Calculated properties

According to HISS, TiVAl2 [I4/mmm] has a softest optical mode frequency at q = 0 (negative if unstable) of 99.32 cm-1.
According to r²SCAN+D3(BJ), Si2Sb2TeSe5 [P1] (at 3 GPa) has a softest optical mode frequency at q = 0 (negative if unstable) of 43.53 cm-1.
At the optB88-vdW level, Ag2Te2Se [C2/m] shows a softest optical mode frequency at q = 0 (negative if unstable) of 41.74 cm-1.
According to PET-OMat-S (machine-learned potential), B19 TiPt [Pmma] (+3% uniaxial strain along [001]) has a softest optical mode frequency at q = 0 (negative if unstable) of 59.75 cm-1.